tetragonal BaPdPbSi₂ in I4mm, lattice fixed to that of BaPdGeSi₂ by r2SCAN meta-GGA → mean NN distance 2.642 Å, ⟨d⟩ from the Pb site to its 5 NNs 2.744 Å
tetragonal Ti₂Li in I4/mmm, lattice fixed to that of Ti₂Ag by r2SCAN meta-GGA → mean NN distance 2.801 Å, ⟨d⟩ from the Li site to its 12 NNs 2.939 Å
GeSi9C2 in Pmm2, +2.4% uniaxial strain along [100], other dimensions held by r2SCAN meta-GGA → mean NN distance 2.203 Å, shortest C–X distance (X in the first shell) 2.019 Å, distance from C to its farthest first-shell neighbor 2.096 Å
orthorhombic Na₃Li₃TePo₂ in Imm2, +2.25% strain along [001], no Poisson relaxation by r2SCAN meta-GGA → mean NN distance 3.057 Å, shortest Na–X distance (X in the first shell) 3.048 Å, distance from Na to its farthest first-shell neighbor 3.702 Å
tetragonal Al₄C₂SSe in I-4, [100]–[001] shear strain: +3.6% by r2SCAN meta-GGA → mean NN distance 2.071 Å, shortest Se–X distance (X in the first shell) 2.447 Å, distance from Se to its farthest first-shell neighbor 2.488 Å
Zn2PCl2 in C2/m, on the lattice of Hg2PCl2 by r2SCAN meta-GGA → mean NN distance 2.357 Å, ⟨d⟩ from the Zn site to its 2 NNs 2.414 Å
1T-HfSe₂, [1-100]–[11-20] shear strain: +5.4% by r²SCAN+rVV10 → mean NN distance 2.643 Å, shortest Se–X distance (X in the first shell) 2.643 Å, distance from Se to its farthest first-shell neighbor 2.690 Å
tetragonal Al₄P₃As in P-4m2, +1.6% strain along [100], no Poisson relaxation by r2SCAN meta-GGA → mean NN distance 2.393 Å, shortest Al–X distance (X in the first shell) 2.383 Å, distance from Al to its farthest first-shell neighbor 2.451 Å